First-principles data

## Y2FeGa6, (111) surface slab, ca. 15 Å thick, in the ordered crystal's own setting, outermost Ga sites occupied by Zn
HSE06 hybrid DFT results
density of states N(E) averaged over approximately EF ± 0.2 eV: 0.344 states/eV per atom
DOS spin polarization near EF: -4.60 %
largest local magnetic moment (spin contribution): 2.917 μ_B

## Ti3Sn (Cmcm), (010) surface, 5.2 Å film
r²SCAN+D3(BJ) results
density of states N(E) averaged over approximately EF ± 0.2 eV: 1.752 states/eV per atom

## TiVMo2N4 (P3m1), (11-20) surface, 5.6 Å film
AM05 results
density of states N(E) averaged over approximately EF ± 0.2 eV: 0.681 states/eV per atom

## CrIrCo2 (Cmcm)
r2SCAN meta-GGA results
remark: doubtful
density of states N(E) averaged over approximately EF ± 0.2 eV: 0.594 states/eV per atom
DOS spin polarization near EF: -48.94 %
largest local magnetic moment (spin contribution): 2.801 μ_B

## Au2SnSb (R3m), (11-20) surface, 10.3 Å film
r2SCAN meta-GGA results
remark: doubtful
density of states N(E) averaged over approximately EF ± 0.2 eV: 0.368 states/eV per atom

## Y6GaSb2 (P-62m)
DFT (PBEsol) results
density of states N(E) averaged over approximately EF ± 0.2 eV: 1.689 states/eV per atom
Voigt–Reuss–Hill shear modulus: 33.56 GPa
Hill-averaged Young's modulus: 85.72 GPa
elastic stiffness c11: 110.3 GPa
elastic stiffness c12: 50.19 GPa
elastic stiffness c13: 43.49 GPa

## TaMo (C2/m), (100) surface, 7.9 Å film
r²SCAN+SOC results
remark: doubtful
density of states N(E) averaged over approximately EF ± 0.2 eV: 0.679 states/eV per atom

## Ca5LaN4 (C2/m), (010) surface plane, film thickness 7.2 Å
vdW-DF3-opt1 results
density of states N(E) averaged over approximately EF ± 0.2 eV: 0.297 states/eV per atom

## Ti2Pt2Pd (P4/mbm), (100) surface, 14.6 Å film
DFT (PBEsol) results
density of states N(E) averaged over approximately EF ± 0.2 eV: 0.916 states/eV per atom

## HfPdCu, (110) surface slab, roughly 7 Å in thickness, outermost Cu sites occupied by Zn
HSE06 hybrid DFT results
density of states N(E) averaged over approximately EF ± 0.2 eV: 0.421 states/eV per atom

## Ir2PdGa3 (P4/mmm), (101) surface plane, film thickness 8.4 Å
r2SCAN meta-GGA results
density of states N(E) averaged over approximately EF ± 0.2 eV: 0.370 states/eV per atom

## CaCu2As2 (P4/nmm), (100) surface plane, film thickness 4.1 Å
r²SCAN+SOC results
density of states N(E) averaged over approximately EF ± 0.2 eV: 0.466 states/eV per atom

## GdNiAl (P-62m)
r2SCAN meta-GGA results
density of states N(E) averaged over approximately EF ± 0.2 eV: 0.719 states/eV per atom
DOS spin polarization near EF: 2.99 %
Voigt–Reuss–Hill shear modulus: 37.00 GPa
Hill-averaged Young's modulus: 98.15 GPa
elastic stiffness c11: 133.1 GPa
elastic stiffness c12: 58.59 GPa

## SrMgZn, (001) film, about 8 Å thick (on the ordered crystal's own axes)
vdW-DF-cx results
density of states N(E) averaged over approximately EF ± 0.2 eV: 0.572 states/eV per atom

## Y3AuZn2 (P4/mmm), (110) surface plane, film thickness 7.5 Å
DFT (PBEsol) results
density of states N(E) averaged over approximately EF ± 0.2 eV: 0.987 states/eV per atom

## CoAu2Zn5 (I4/mmm), (100) surface, 9.8 Å film
DFT-LDA results
density of states N(E) averaged over approximately EF ± 0.2 eV: 0.363 states/eV per atom

## ZrTaAlC (P63mc), (10-10) surface plane, film thickness 10.9 Å
r2SCAN meta-GGA results
density of states N(E) averaged over approximately EF ± 0.2 eV: 0.569 states/eV per atom

## Ca6AuSb2 (P-62m), (10-10) surface, 7.1 Å film
HSE06 hybrid DFT results
density of states N(E) averaged over approximately EF ± 0.2 eV: 0.516 states/eV per atom

## Co2NiGa3 (P4/mmm), (110) surface plane, film thickness 5.9 Å
r2SCAN meta-GGA results
density of states N(E) averaged over approximately EF ± 0.2 eV: 0.805 states/eV per atom

## TaNi2Al, (110) surface slab, roughly 13 Å in thickness, outermost Ni sites occupied by Co
DFT (PBEsol) results
density of states N(E) averaged over approximately EF ± 0.2 eV: 0.721 states/eV per atom

## Ru2Al3 (I4/mmm), (110) surface, 6.5 Å film
DFT (PBEsol) results
density of states N(E) averaged over approximately EF ± 0.2 eV: 0.599 states/eV per atom

## La2PtPd2 (Immm), (001) surface plane, film thickness 12.1 Å
HSEsol results
density of states N(E) averaged over approximately EF ± 0.2 eV: 0.568 states/eV per atom

## Co3Ni (R-3m), (11-20) surface plane, film thickness 7.3 Å
DFT (PBEsol) results
density of states N(E) averaged over approximately EF ± 0.2 eV: 1.157 states/eV per atom
DOS spin polarization near EF: -76.15 %
largest local magnetic moment (spin contribution): 1.897 μ_B

## NbInS2 (P-6m2), (11-20) surface, 4.9 Å film
DFT (PBEsol) results
density of states N(E) averaged over approximately EF ± 0.2 eV: 0.642 states/eV per atom

## Ca3Zn2Ge4 (C2/m)
r2SCAN meta-GGA results
density of states N(E) averaged over approximately EF ± 0.2 eV: 0.182 states/eV per atom

## Ti4MoN4 (I4/m), (101) surface plane, film thickness 10.7 Å
HSE06 hybrid DFT results
density of states N(E) averaged over approximately EF ± 0.2 eV: 0.344 states/eV per atom

## Ta3Mo2Rh (Cmmm), (010) surface plane, film thickness 20.1 Å
r²SCAN+SOC results
density of states N(E) averaged over approximately EF ± 0.2 eV: 0.644 states/eV per atom

## VNi2Zn (P4/mmm), (110) surface plane, film thickness 3.6 Å
DFT-LDA results
density of states N(E) averaged over approximately EF ± 0.2 eV: 1.164 states/eV per atom

## Ba2PdGa2 (C2/m), (010) surface plane, film thickness 8.6 Å
TM results
density of states N(E) averaged over approximately EF ± 0.2 eV: 0.864 states/eV per atom

## HfTiTe4 (P2/m), isolated sheet, thickness of 2 layers
rVV10 results
density of states N(E) averaged over approximately EF ± 0.2 eV: 0.341 states/eV per atom

## CaGa2Sn (Pnma), (100) surface plane, film thickness 10.7 Å
AM05 results
remark: doubtful
density of states N(E) averaged over approximately EF ± 0.2 eV: 0.337 states/eV per atom

## SrMg2Ag (Cmcm), (001) surface plane, film thickness 4.2 Å
HSE06 hybrid DFT results
density of states N(E) averaged over approximately EF ± 0.2 eV: 0.472 states/eV per atom